(2,4-dimethylpentadienyl)(ethylcyclopentadienyl)ruthenium adsorbed on bare Mo(110), coverage 0.89 per nm², intact / r2SCAN+rVV10 (remark: partly dissociated, with a bond stretched by over 18%) / largest change in Ru-C bond length on adsorption: 2.348 Å / largest change in C-C bond length on adsorption: 0.086 Å / largest change in C-H bond length on adsorption: 0.051 Å